Simulation summary

Calculations on Tl$_2$MnSnTe$_4$ (thallium manganese tin telluride) [I-42m, tetragonal] (biaxial ε$_∥$ = -1%, (001) plane) with r²SCAN yield a net moment of 0.00 μB/atom.
With r²SCAN, we obtain for Ru$_2$AgCu$_4$ intermetallic [R3m, rhombohedral] a lattice constant a of 2.642 Å, a lattice constant c of 45.47 Å, a density of 10.22 g/cm³, a mean distance to the nearest neighbour of 2.566 Å, a shortest distance from Ru to its first shell of neighbours of 2.616 Å and a longest distance from Ru to its first shell of neighbours of 2.899 Å.
With r²SCAN, we obtain for C$_2$HfSi [R3m, rhombohedral] (+1.5% [0001] uniaxial strain) an onset of strong absorption (10 per μm) of 2.015 eV, a reflectance at 589 nm of 35.22 %, a refractive index at 589 nm of 3.823, an extinction coefficient at 589 nm of 0.589, a refractive index at 193 nm of 2.709 and an extinction coefficient at 193 nm of 2.020.
With PET-MAD-S 1.6 (machine-learned potential), we obtain for NbRu$_4$Al$_3$ intermetallic [P4/mmm, tetragonal] a volume of 13.9 Å³/atom.
With PET-OMat-S (machine-learned potential), we obtain for VF3Cl [Pm-3m] a volume of 13.4 Å³/atom.
With G0W0+BSE, we obtain for Ca$_2$ScTaO$_6$ (calcium scandium tantalum oxide) [Fm-3m, cubic] a binding energy of the lowest direct exciton of 0.595 eV and a refractive index at 589 nm with excitons of 2.088.
With r²SCAN, we obtain for Be2GeSiAs4 [P1] an energy relative to the I-4 order of 34.52 meV/atom.
Calculations on Sn$_3$ZnS$_4$ (tin zinc sulfide) [R-3m, rhombohedral] with GGA-PBEsol yield a theoretical band gap of 0.00 eV.
With r2SCAN+D3(BJ), we obtain for AlSeCl7 [P1] (remark: doubtful) a hole mass (harmonic mean over directions) of 6.164 m_e.
With rVV10, we obtain for C$_{28}$H$_{14}$O$_6$ [P2$_1$/c, monoclinic] (at p = 8 GPa) (remark: doubtful: the cell isn't fully relaxed) a theoretical band gap of 0.29 eV.
With PET-OMAD-S (machine-learned potential), we obtain for ordered NaSi$_{0.75}$Ge$_{0.25}$ [Pmm2, orthorhombic] a bulk modulus of 29 GPa.
With HSE, we obtain for C$_4$Ge$_2$Pb$_3$Sn$_3$ [Pmm2, orthorhombic] a density of states within about 0.4 eV of the Fermi level of 0.105 states/eV per atom.